Calculated properties

formula; symmetry; method; result
L12 Pt3Pb; -; r²SCAN; "single-crystal elastic constant C44 57.35 GPa; Poisson's ratio from the Hill-averaged bulk and shear moduli 0.389; vL (polycrystal) 3.661 km/s; polycrystalline transverse sound velocity 1.561 km/s; Debye temperature ΘD from the average sound velocity 203.8 K"
Sn4ZrGe3; No. 156; SevenNet-l3i5 (machine-learned potential); single-crystal elastic constant C44 5.97 GPa
CSi11; P3m1; PBEsol; "single-crystal elastic constant C44 56.50 GPa; Poisson's ratio from the Hill-averaged bulk and shear moduli 0.252; HV (empirical estimate) 8.877 GPa; vL (polycrystal) 8.572 km/s; polycrystalline transverse sound velocity 4.938 km/s; Debye temperature ΘD from the average sound velocity 618.1 K"
Al2CS; No. 160; PET-MAD-S 1.6 (machine-learned potential); "single-crystal elastic constant C44 50.72 GPa; Poisson's ratio from the Hill-averaged bulk and shear moduli 0.219; vL (polycrystal) 8.431 km/s; polycrystalline transverse sound velocity 5.057 km/s; Debye temperature ΘD from the average sound velocity 670.2 K"